DFT results

According to PBEsol on HSE06 geometries, interstitial W in wurtzite GaN (space group P63mc) (charge +1, spin 1/2, about Cs symmetry, nucleus: Ga with 4 N at 1.89 to 1.98 Å and 1 W at 2.71 Å, 2.71 Å from the atom with the most spin) (remark: the sign means little, as η is near 1) has a C_Q(⁶⁹Ga) of -25.7 MHz.